cubic Fe3Mn in No. 221, under biaxial strain of +1.5% in the (001) plane by GGA-PBE (remark: doubtful) → atomic volume 10.6 Å3/atom
monoclinic Y2LuLaO6 in No. 6, uniaxially strained by -3% along [010] by r²SCAN → theoretical smallest direct gap 4.308 eV
trigonal ordered Mg0.5Zn0.5O in No. 156 by rigid-ion Morse (force field) → ΔE relative to P-4m2 -21.08 meV/atom
Sn3STe2 in I4/mmm by r²SCAN → formation energy per atom -0.25 eV atom⁻¹
tetragonal CrAuSr2O4 in No. 123 by r²SCAN (remark: not the ground state; doubtful) → electronic density of states near the Fermi level (within about 0.2 eV) 0.090 states/eV per atom, spin polarization around the Fermi energy 48.09 %
Sn3Ge3N8 in Pm, +1.5% biaxial strain in the (001) plane by GGA-PBEsol → atomic volume 14.5 Å3/atom
In2Ga2SSe3, sheet by r²SCAN (remark: doubtful) → electron affinity 4.43 eV
orthorhombic CoFeB2 in No. 26 by GGA-PBEsol → atomic volume 7.6 Å3/atom
trigonal SnHfS2Se2 in No. 156, under biaxial strain of -1.5% in the (0001) plane by HSE06@PBE → theoretical smallest direct gap 1.966 eV
orthorhombic Ga3AsSb2 in No. 44, under biaxial strain of +1.6% in the (001) plane by GGA-PBEsol → largest As–ligand distance in the first coordination shell 2.531 Å, strain perpendicular to the (001) plane -1.573 %
rock-salt niobium(IV) carbide in No. 225, under biaxial strain of -4.5% in the (111) plane by MEAM (force field) (remark: without LO-TO splitting) → highest optical phonon frequency at Γ 548 cm⁻¹; vs observed: unstrained NbC (Fm-3m): zone-centre TO phonon 17 THz (zone-centre optical mode, TO and LO not distinguished)
trigonal ZnCdMgS3 in No. 156 by GGA-PBEsol (remark: without LO-TO splitting) → highest optical phonon frequency at Γ 366 cm⁻¹
trigonal Zn2MgTe3 in No. 156 by GGA-PBE → theoretical VBM–CBM gap 1.45 eV
tetragonal MnCuNa4F8 in No. 123 by PBE+U → formation energy per atom -2.66 eV atom⁻¹
rhombohedral Sn3ZrS8 in No. 166 by GGA-PBEsol → hole effective mass (harmonic mean over directions) 0.856 m_0
MnP-type nickel monosilicide, under biaxial strain of -1.2% in the (001) plane by DFT-LDA → electronic density of states near the Fermi level (within about 0.2 eV) 0.266 states/eV per atom, energy relative to the unstrained structure 3.489 meV/atom, average in-plane stress (tensile positive) -4.176 GPa